Simulation summary

According to r2SCAN+rVV10, Cs₂LiNbSe₄ (space group #70) has an average Cs Bader charge of 0.81 e, an average Li Bader charge of 0.87 e, an average Nb Bader charge of 1.67 e and an average Se Bader charge of -1.04 e.
According to r2SCAN+U, tokyoite (Ba₂MnV₂O₈(OH)) has an average Ba Bader charge of 1.66 e, an average Mn Bader charge of 1.89 e, an average V Bader charge of 2.26 e, an average O Bader charge of -1.15 e and an average H Bader charge of 0.64 e.
According to r2SCAN+rVV10, C₁₁H₁₀N₂O (space group #9) has an average C Bader charge of 0.18 e, an average H Bader charge of 0.07 e, an average O Bader charge of -1.24 e and an average N Bader charge of -0.71 e.
At the DFT (r2SCAN) level, UMoC₂ (space group #62) shows an average U Bader charge of 1.90 e, an average Mo Bader charge of 1.23 e and an average C Bader charge of -1.56 e.
At the r2SCAN+U+rVV10 level, copper(II) selenite (space group #12) shows an average Cu Bader charge of 1.23 e, an average Se Bader charge of 2.10 e and an average O Bader charge of -1.11 e.
According to DFT (r2SCAN), W₃CrB₂ (space group #42) has an average W Bader charge of 0.46 e, an average Cr Bader charge of 0.74 e and an average B Bader charge of -1.07 e.
According to DFT (r2SCAN), ScNiPdSi₃ (space group #139) has an average Sc Bader charge of 1.62 e, an average Ni Bader charge of -1.24 e, an average Pd Bader charge of -0.77 e and an average Si Bader charge of 0.13 e.
At the r2SCAN+rVV10 level, Cd₂ZnSe₃ (space group #44) shows an average Cd Bader charge of 0.81 e, an average Zn Bader charge of 0.84 e and an average Se Bader charge of -0.82 e.
At the DFT (r2SCAN) level, NbPd₄Zn₅ (space group #123) shows an average Nb Bader charge of 0.58 e, an average Pd Bader charge of -0.48 e and an average Zn Bader charge of 0.26 e.
At the DFT (r2SCAN) level, V2Mo2Cr (space group Cmcm) shows an average V Bader charge of 0.59 e, an average Mo Bader charge of -0.55 e and an average Cr Bader charge of -0.10 e.
At the r2SCAN+U level, Cu₃FeCmTi₃O₁₂ (space group #148) shows an average Cu Bader charge of 1.22 e, an average Fe Bader charge of 1.95 e, a mean net Bader charge per curium atom of 2.13 e, an average Ti Bader charge of 2.39 e and an average O Bader charge of -1.24 e.
At the DFT (r2SCAN) level, Zr8Co2Zn (space group C2/m) shows an average Zr Bader charge of 0.76 e, an average Co Bader charge of -2.20 e and an average Zn Bader charge of -1.71 e.
According to DFT (r2SCAN), CaZnGa₂ (space group #63) has an average Ca Bader charge of 1.33 e, an average Zn Bader charge of -0.33 e and an average Ga Bader charge of -0.50 e.
According to DFT (r2SCAN), Sr2IrSi2 (space group C2/m) has an average Sr Bader charge of 1.30 e, an average Ir Bader charge of -1.81 e and an average Si Bader charge of -0.39 e.
At the DFT (r2SCAN) level, CoNi₂Pt (space group #25) shows an average Co Bader charge of 0.40 e, an average Ni Bader charge of 0.11 e and an average Pt Bader charge of -0.62 e.
According to DFT (r2SCAN), BaNiGe₃ (space group #63) has an average Ba Bader charge of 1.23 e, an average Ni Bader charge of -0.39 e and an average Ge Bader charge of -0.28 e.
At the DFT (r2SCAN) level, CaMgPd₂ (space group #123) shows an average Ca Bader charge of 1.31 e, an average Mg Bader charge of 1.57 e and an average Pd Bader charge of -1.44 e.
At the DFT (r2SCAN) level, ErBiGeO₅ (space group #61) shows an average Er Bader charge of 2.26 e, an average Bi Bader charge of 1.95 e, an average Ge Bader charge of 2.45 e and an average O Bader charge of -1.33 e.
At the r2SCAN+rVV10 level, C2H8Co2O8P2 (space group P21/c) shows an average Co Bader charge of 1.43 e, an average H Bader charge of 0.35 e, an average C Bader charge of -0.68 e, an average P Bader charge of 3.65 e and an average O Bader charge of -1.45 e.
According to DFT (r2SCAN), Pd₆AgAu₅ (space group #10) has an average Pd Bader charge of 0.04 e, an average Ag Bader charge of 0.23 e and an average Au Bader charge of -0.10 e.
At the DFT (r2SCAN) level, Sr₃ZnO₄ (space group #65) shows an average Sr Bader charge of 1.53 e, an average Zn Bader charge of 1.18 e and an average O Bader charge of -1.44 e.
According to DFT (r2SCAN), MgCo₂Al₉ (space group #191) has an average Mg Bader charge of 1.21 e, an average Co Bader charge of -5.03 e and an average Al Bader charge of 0.98 e.
According to DFT (r2SCAN), KTl (space group #194) has an average K Bader charge of 0.71 e and an average Tl Bader charge of -0.71 e.
According to DFT (r2SCAN), ZrNb₅Mo₆ (space group #71) has an average Zr Bader charge of 1.12 e, an average Nb Bader charge of 0.55 e and an average Mo Bader charge of -0.64 e.
At the DFT (r2SCAN) level, Rb2Mg2HF5 (space group P4/mmm) shows an average Rb Bader charge of 0.87 e, an average Mg Bader charge of 1.78 e, an average H Bader charge of -0.79 e and an average F Bader charge of -0.90 e.
According to DFT (r2SCAN), MnCu₅Al₂ (space group #123) has an average Mn Bader charge of 0.54 e, an average Cu Bader charge of -0.71 e and an average Al Bader charge of 1.50 e.
According to DFT (r2SCAN), SrGaAl (space group #129) has an average Sr Bader charge of 1.27 e, an average Ga Bader charge of -1.76 e and an average Al Bader charge of 0.49 e.
According to DFT (r2SCAN), FeCuSb6 (space group C2/m) has an average Fe Bader charge of -0.08 e, an average Cu Bader charge of -0.10 e and an average Sb Bader charge of 0.03 e.
At the DFT (r2SCAN) level, Y₃Cu₃Ga (space group #12) shows an average Y Bader charge of 1.55 e, an average Cu Bader charge of -1.26 e and an average Ga Bader charge of -0.88 e.
According to r2SCAN+rVV10, Ca₂Bi (space group #139) has an average Ca Bader charge of 1.28 e and an average Bi Bader charge of -2.13 e.
At the r2SCAN+rVV10 level, Ba8Sb3PI4 (space group R-3m) shows an average Ba Bader charge of 1.35 e, an average Sb Bader charge of -1.84 e, an average P Bader charge of -1.93 e and an average I Bader charge of -0.84 e.
At the DFT (r2SCAN) level, La₂FeCo₃ (space group #63) shows an average La Bader charge of 1.04 e, an average Fe Bader charge of -0.19 e and an average Co Bader charge of -0.63 e.